crystal & symmetry & case & theory & linear thermal expansion at 300 K in dynamics under a universal potential [10⁻⁶/K] \\
\hline
ScIn & P4/mmm & temperature: 1600 & PET-OMat, by classical dynamics at 300 K & 18.1 \\